First-principles data

Q: What does HSE12 give for tin sulfide (Sn2S) [P6_3/mmc, No. 194]?
A: The calculated band gap is 0.0 eV.

Task: estimate the hybrid DFT (HSE06) result for sodium yttrium indium oxide (Na2YInO4) [P2/m, No. 10].
Answer: calculated minimum direct band gap 4.228 eV, modulus of rigidity (Hill average) 57.26 GPa, VRH Young's modulus 143.1 GPa, Hill-averaged Poisson ratio 0.250, longitudinal wave speed c_L in a polycrystal 5.877 km s⁻¹ and transverse sound velocity v_t of the polycrystalline aggregate 3.394 km s⁻¹